Q: What does HSE06//r2SCAN+rVV10 give for Ge(100)-(2×1), with one Cl on each dimer atom, after replacing 3.1 Cl per nm² by F (1.28 nm² cell) (remark: r2SCAN+rVV10 missed its lab check on level shifts)?
A: The highest occupied level of the slab's upper half (relative to vacuum) is -7.00 eV and the lowest unoccupied level of the slab's upper half (relative to vacuum) is -5.30 eV.

Q: What does r2SCAN+rVV10 give for Si₀.₅Ge₀.₅(100) p(2×2) buckled-dimer surface with 1.6 H atoms nm⁻² adsorbed on the initially clean surface (1.23 nm² surface cell) (remark: one random arrangement of the alloy; this method missed its lab check on level shifts)?
A: The highest occupied level of the slab's upper half (relative to vacuum) is -5.18 eV and the lowest unoccupied level of the slab's upper half (relative to vacuum) is -4.66 eV.

Task: estimate the HSE06//r2SCAN+rVV10 result for α-quartz SiO2(0001) with 9.7 F per nm², after adsorbing 0.7 HF per nm² (1.44 nm² cell) (remark: a rebuilt layer, which a real surface needn't reach).
Answer: highest occupied level of the slab's upper half (relative to vacuum) -10.07 eV and lowest unoccupied level of the slab's upper half (relative to vacuum) -1.85 eV

Q: What does r2SCAN+rVV10 give for initially bare GaAs(110), after adsorbing 5.9 F per nm² (1.35 nm² cell) (remark: a rebuilt layer, which a real surface needn't reach; this method missed its lab check on level shifts)?
A: The highest occupied level of the slab's upper half (relative to vacuum) is -6.85 eV and the lowest unoccupied level of the slab's upper half (relative to vacuum) is -5.42 eV.